Calculated properties

methylated amorphous SiO2 (a model of SiOCH), with 2.8 Si-CH3 and 1.4 OH per nm², reaction O-H* + Ni(dmap)2 → O-Ni(dmap)* + Hdmap (Ni(dmap)2 = bis(1-dimethylamino-2-propoxo)nickel), 1.45 nm² cell, gas at 10 Pa by transition-state theory on HSE06-D3(BJ)//r2SCAN+rVV10 (remark: r2SCAN+rVV10 missed its lab check on sticking probabilities; a lower path may exist; a spin crossing wasn't calculated; one patch of a glass that a learned potential made; the slab may have a lower form) → Arrhenius activation energy of the surface reaction starting from the adsorbed state at 250 °C 0.18 eV, log10 of the rate constant from the adsorbed state in s⁻¹ at 250 °C 12.2, log10(k_rev/s⁻¹) at 250 °C 11.2, log10 of the probability of reaction per gas-surface collision at 250 °C 0.0